DFT results

| Crystal | Symmetry | Case | Theory | Result |
|---|---|---|---|---|
| MoNb3O6 | #146 | - | PET-OMat-S (machine-learned potential) | lowest optical phonon at the zone centre (negative if imaginary) 144.2 cm⁻¹ |
| ordered InTa0.5Nb0.5O4 | #3 | under biaxial strain of +1.5% in the (010) plane | DFT (r2SCAN) | lowest optical phonon at the zone centre (negative if imaginary) 111.4 cm⁻¹; mean electronic relative permittivity 4.704; long-wavelength refractive index (mean over directions) 2.169 |